Task: estimate the r²SCAN result for rhodium incorporated on the silicon sublattice in β-trisilicon tetranitride (M_tot = 0 μ_B at q = -3, M_tot = 1 μ_B at q = -4) (remark: one charge is never the lowest (negative U); the spin is unsure; an unsure charge correction; such values missed their lab check).
Answer: FWHM at 0 K of the luminescence from hole capture by a centre of charge -4 0.50 eV

Task: estimate the DD-r2SCAN + one-dimensional multiphonon theory with HSE06 coupling result for interstitial Co in 4H-SiC [P63mc] (net spin 1 μB at charge 0 and 0 μB at charge -1) (remark: one charge is never the lowest (negative U); other routes probably dominate; such values missed their lab check badly, and real capture can be far faster).
Answer: direct multiphonon electron capture cross-section at 300 K, charge state 0 6e-20 cm²